First-principles data

## MoTiCSi (space group R3m), at 6 GPa
TPSS results
electronic density of states near the Fermi level (within about 0.2 eV): 0.773 states/eV per atom
⟨vF⟩: 3.471 10⁵ m/s

## Hg3ZnS4 (space group Amm2), Imm2-type ordering
PET-OMat-S (machine-learned potential) results
enthalpy of formation: -0.3 eV/atom

## Mg3IrO6 (space group R-3), biaxial ε∥ = +1%, (0001) plane
GGA-PBEsol results
reflectivity at 589 nm: 31.28 %
refractive index at a wavelength of 589 nm: 1.551
optical constant k at λ = 589 nm: 1.587
refractive index at a wavelength of 193 nm: 1.912
optical constant k at λ = 193 nm: 1.314

## Hf4Mo (space group C2/m)
rev-vdW-DF2 results
remark: doubtful: it includes the strain energy of another functional's geometry
energy per atom referenced to the R-3m structure: 15.03 meV atom⁻¹

## ScGaN2 (space group R-3m)
PET-MAD-S 1.6 (machine-learned potential) results
volume per atom: 10 Å^3/atom

## Sc2S (space group P-3m1)
r²SCAN+rVV10 results
enthalpy of formation: -1.4 eV/atom

## TiPtRu2Si4 (space group Pm), lattice fixed to that of TiPtNi2Si4
r²SCAN results
average nearest-neighbour interatomic distance: 2.384 Å
mean distance d_avg of the 10 nearest atoms from the Ru site: 2.581 Å

## TiVO4 (space group Pmc21)
HSEsol results
remark: doubtful
theoretical energy band gap: 2.5 eV

## NaCd2InS4 (space group Cm)
GGA-PBEsol results
remark: doubtful
hole conductivity effective mass (directional harmonic mean): 0.646 mₑ

## dimorphite (tetraarsenic trisulfide), at p = 0.5 GPa
PBE0 results
theoretical energy band gap: 3.5 eV

## RuFeCoGa (space group P-42m)
MACE-MPA-0 (machine-learned potential) results
enthalpy of formation: -0.2 eV/atom

## Ta2CrZn (space group P4/mmm)
MACE-MPA-0 (machine-learned potential) results
lowest zone-center optical phonon frequency (negative if imaginary): 69.88 1/cm

## Ta5Nb3 (space group Im-3m)
r²SCAN+D3(BJ)+SOC results
volume per atom: 18 Å^3/atom

## BaIrSiO6 (space group P312), lattice fixed to that of BaIrGeO6
revTPSS results
magnetization M: 0.3 μB per atom

## KYFeCl6 (space group P312)
WC results
theoretical energy band gap: 0.0 eV

## Sr2BiI (space group R-3m), P2/m ordered phase, 50% dissimilar pairs
HISS results
theoretical energy band gap: 1.7 eV

## Fe6SnGe (space group P4/mmm), lattice fixed to that of Fe6GaGe
PBEsol+DMFT results
theoretical energy band gap: 0.0 eV

## GaAl2Se3 (space group C2/m)
r²SCAN results
remark: doubtful: it includes the strain energy of another functional's geometry
enthalpy of formation: -0.8 eV/atom

## silicon(IV) sulfide (SiS2) (space group P63/mmc)
rev-vdW-DF2 results
reflectivity at 589 nm: 28.64 %
refractive index at a wavelength of 589 nm: 2.979
optical constant k at λ = 589 nm: 0.930
refractive index at a wavelength of 193 nm: 2.767
optical constant k at λ = 193 nm: 3.186

## TaRuCoGa (space group F-43m), biaxial ε∥ = +1%, (111) plane
HISS results
electronic density of states near the Fermi level (within about 0.2 eV): 0.231 states/eV per atom
spin polarization near the Fermi level: 99.97 %
maximum local spin moment: 1.592 Bohr magnetons

## Ca2Ti2As2OCl2 (space group I4/mmm), biaxial ε∥ = +1.5%, (001) plane
GGA-PBEsol results
strain component in the direction normal to (001): -1.080 %

## W2Ni (space group I4/mcm)
r²SCAN+rVV10 results
electronic density of states near the Fermi level (within about 0.2 eV): 0.973 states/eV per atom

## oxygen (O) (space group P42/mnm), at p = 4 GPa
r²SCAN+D3(BJ) results
maximum local spin moment: 0.831 Bohr magnetons
median ħω of optical transitions: 15.15 eV

## Ti3ReSe8 (space group P-3m1)
MACE-MPA-0 (machine-learned potential) results
remark: doubtful: it includes the strain energy of another functional's geometry
enthalpy of formation: -0.8 eV/atom